DFT results

RPBE//r²SCAN+rVV10 run on fluorinated α-Al2O3 (0001) surface with an F coverage of 15.3 nm⁻², reaction Al* + 3 F* + H2(g) → Al vacancy + AlHF2(g) + HF(g) at a top Al atom (originally bonded to 3 O and 3 F), 1.37 nm² surface cell (remark: r2SCAN+rVV10 missed its lab check on which materials etch) finished: overall reaction energy, normalised to the number of atoms removed = 3.87 eV
rev-vdW-DF2//r²SCAN+rVV10 run on β-ZrF4(100) slab, reaction Zr* + 4 F* + 3 SiBr4(g) → Zr vacancy + ZrFBr3(g) + 3 SiFBr3(g) at a top Zr atom (originally bonded to 6 F), 1.54 nm² surface cell (remark: r2SCAN+rVV10 missed its lab check on which materials etch) finished: overall reaction energy, normalised to the number of atoms removed = 1.78 eV